formula; space group; method; remark; result; measured
NiAs-type AlAs; P63/mmc; PBEsol; -; "length of lattice vector a 3.737 Å; lattice parameter c 5.974 Å; ρ 4.684 g/cm3; mean nearest-neighbor separation 2.624 Å"; AlAs (cubic, F-43m): density = 3.731 g/cm³ (single crystal)
ScZr₃Ge₂; P-4m2; HSE06; doubtful: it includes the strain energy of another functional's geometry; enthalpy of formation -0.72 eV atom⁻¹; -
CaAg₂Se₂; P-3m1; vdW-DF2; -; mean atomic volume 25.8 Å^3/atom; -
Sn₃Ge₈Si; P3m1; PBEsol; without LO-TO splitting; highest phonon wavenumber at q = 0 (without LO–TO splitting) 359 cm-1; -